First-principles data

When Au$_{6}$CaGa$_{3}$ [P1] is calculated with DFT (r2SCAN), the N(E$_{F}$) including spin-orbit coupling is 0.31 per eV per atom.

We ran r2SCAN+rVV10 on DyPaPo4 [No. 44] (remark: 4f levels left out) and found that its N(E$_{F}$) including spin-orbit coupling is 0.29 per eV per atom.

We ran DFT (r2SCAN) on Al$_{4}$Ba$_{2}$SnZn$_{3}$ [P$\bar{4}$m2] and found that its N(E$_{F}$) including spin-orbit coupling is 0.37 per eV per atom.

When Bi$_{2}$RhZr$_{4}$ [I4/mcm] is calculated with DFT (r2SCAN), the N(E$_{F}$) including spin-orbit coupling is 0.46 per eV per atom.

When BiNb$_{6}$Sb [Pm$\bar{3}$] is calculated with DFT (r2SCAN), the N(E$_{F}$) including spin-orbit coupling is 0.31 per eV per atom.

When HfNbTi$_{4}$ [P2$_{1}$/m] is calculated with DFT (r2SCAN), the N(E$_{F}$) including spin-orbit coupling is 1.23 per eV per atom and the binding energy per atom relative to free atoms (SOC included) is 5.09 eV/atom.

When LaZrTaN3 [P21/m] is calculated with DFT (r2SCAN), the N(E$_{F}$) including spin-orbit coupling is 0.29 per eV per atom and the binding energy per atom relative to free atoms (SOC included) is 6.83 eV/atom.

When Bi$_{2}$Pd$_{8}$Sn [Immm] is calculated with DFT (r2SCAN), the N(E$_{F}$) including spin-orbit coupling is 0.42 per eV per atom.